Crystal; Space group; System; Functional; Remark; V_rel (q = 0) [Å³]; Slope of the defect formation energy versus biaxial strain in the (001) plane (tensile positive) for charge state 0 [meV/%]; dE_f/dε (uniaxial stress ∥ [100], tensile ε > 0, q = 0) [meV/%]
Si2N2O; Cmc2_1; defect pair of a nitrogen-on-oxygen antisite and nitrogen-site carbon, in its lowest form at each charge; HSE06; not checked against measurements; -0.2; 91; 111